Simulation summary

Task: estimate the r²SCAN result for orthorhombic barium silver gold oxide Ba4AgAuO6 (space group Cmcm).
Answer: stiffness coefficient c11 190 GPa, stiffness coefficient c12 62.7 GPa, stiffness coefficient c13 56.7 GPa, stiffness coefficient c22 107 GPa, stiffness coefficient c23 50.6 GPa and stiffness coefficient c33 102 GPa

Task: estimate the r²SCAN+U result for NaCo2Mo2O10H3 (space group C2/m).
Answer: stiffness coefficient c44 25.3 GPa, stiffness coefficient c55 42.4 GPa, stiffness coefficient c66 35.3 GPa, stiffness coefficient c15 11.7 GPa, stiffness coefficient c25 2.3 GPa and stiffness coefficient c35 1.9 GPa

Task: estimate the r²SCAN result for TbMoO4F (space group P21/c).
Answer: stiffness coefficient c46 4.6 GPa

Task: estimate the r²SCAN result for monoclinic In-Ga-Bi compound In2Ga3Bi (space group C2/m) (remark: elastically unstable).
Answer: stiffness coefficient c46 -1.3 GPa

Task: estimate the r²SCAN result for tetragonal scandium rhodium phosphide Sc2Rh5P2 (space group P4/mmm).
Answer: stiffness coefficient c11 302 GPa, stiffness coefficient c12 122 GPa, stiffness coefficient c13 140 GPa, stiffness coefficient c33 287 GPa, stiffness coefficient c44 96.7 GPa and stiffness coefficient c66 108 GPa

Task: estimate the r²SCAN result for VRuRh6 (space group P4/mmm).
Answer: stiffness coefficient c11 519 GPa, stiffness coefficient c12 114 GPa, stiffness coefficient c13 192 GPa, stiffness coefficient c33 431 GPa, stiffness coefficient c44 196 GPa and stiffness coefficient c66 117 GPa

Q: What does r²SCAN give for orthorhombic Sc-Rh-Al compound Sc6RhAl5 (space group Cmmm)?
A: The stiffness coefficient c44 is 74.3 GPa, the stiffness coefficient c55 is 80.1 GPa and the stiffness coefficient c66 is 14.6 GPa.

Task: estimate the r²SCAN result for monoclinic iron cobalt germanide FeCo2Ge4 (space group C2/m).
Answer: stiffness coefficient c44 80.4 GPa, stiffness coefficient c55 85.9 GPa, stiffness coefficient c66 96.7 GPa, stiffness coefficient c15 -33.5 GPa, stiffness coefficient c25 -5.1 GPa and stiffness coefficient c35 33.8 GPa